Simulation summary

At the optB88-vdW//rev-vdW-DF2 level, CCHCHCCHO* → CHCCHCHC* + O* on Rh(211) (remark: not checked against measurements) shows a reaction energy (each species adsorbed separately) of -0.24 eV.
According to DFT-r2SCAN, substitutional W on the Si site in 4H-silicon carbide (k configuration on the Si sublattice, M(q = +1) = 1 μ_B, M(q = 0) = 2 μ_B) (remark: from an extrapolated curve; such barriers missed their lab check, and real ones can be far lower) has a classical capture barrier from the configuration-coordinate curves (hole capture at charge 0) of 0.84 eV.
According to DFT-PBEsol, a perovskite (SrHfO₃)_8 cell with 1 O missing and Ca occupying 1 of the Hf positions (stress-free P1 cell, most stable ordering found, pseudocubic frame with a ≤ b ≤ c) (remark: the same calculation in PBEsol on the r2SCAN+rVV10 structure missed its lab check) has an optical permittivity along a of 4.33, an optical permittivity along b of 4.26 and an optical permittivity along c of 4.30.
According to RPBE//rev-vdW-DF2, ligand dissociation (Al(N(CH₃)₂)3Cl* → Al(N(CH₃)₂)2Cl* + N(CH₃)₂*) on the Al/Rh termination of RhAl(110) (remark: this method puts whole depositions too far uphill) has a reaction energy (each species adsorbed separately) of -0.80 eV.
At the r²SCAN ΔSCF on r²SCAN+rVV10 geometries level, an I atom (bonded to 3 Cu of the surface) of reacted SiH2I2 (split into H2ISi (on Cu) and I (on Cu)) on clean Cu(111) surface (adsorption density 1.14 nm⁻²) (remark: not checked against measurements; other products may be lower) shows a core-level I 3d5/2 binding-energy shift (relative to I bonded to Si in gaseous SiH2I2, after adding the adsorbate-free surface's work function) of -2.40 eV, an initial-state part of the I 3d5/2 shift (relative to I bonded to Si in gaseous SiH2I2, after adding the adsorbate-free surface's work function) of 0.55 eV and a final-state (screening) part of the I 3d5/2 shift (relative to I bonded to Si in gaseous SiH2I2, after adding the adsorbate-free surface's work function) of -2.95 eV.
At the PBEsol (partly with r²SCAN force constants) + T-matrix and Boltzmann transport level, a substitutional Bi impurity in germanium-I (N_defect = 1e20 cm^-3, charge state +1, free-carrier scattering omitted) (remark: the same calculation in r2SCAN missed its lab check on dopants that give free carriers; the host's gap nearly or wholly closes in this functional) shows a lattice thermal conductivity at 300 K (free paths limited by boundaries to 20 nm) of 5.94 W/(m K), a lattice thermal conductivity at 300 K (free paths limited by boundaries to 100 nm) of 11.0 W/(m K) and a lattice thermal conductivity at 300 K (free paths limited by boundaries to 1000 nm) of 17.7 W/(m K).
At the HSE06 ΔSCF on r²SCAN+rVV10 geometries level, a surface Sn atom (bonded to 5 O, and to Cl of the adsorbate; 1.5 Å below the adsorbate-free surface's top heavy atom; one of 2 alike) beside the adsorbed product of the step HfCl4 → HfCl3* + Cl* on clean (110) face of SnO₂ in the rutile structure (adsorption density 0.78 nm⁻²) (remark: its lab check passed, but had no case like this; the product may have lower forms) shows a core-level Sn 3d5/2 binding-energy shift (relative to the substrate's own line) of 0.53 eV.
According to rev-vdW-DF2, the reaction SiF2N(CH3)2* → N(CH3)2* + SiF2* on Si-terminated tetragonal WSi2(112) has a N-Si distance in the transition state (breaking bond) of 2.54 Å, a magnitude of the transition state's imaginary frequency (rigid slab) of 76 cm-1, a net Bader charge on the adsorbate in the transition state of -0.67 e and a zero-point correction to the forward barrier of -0.04 eV.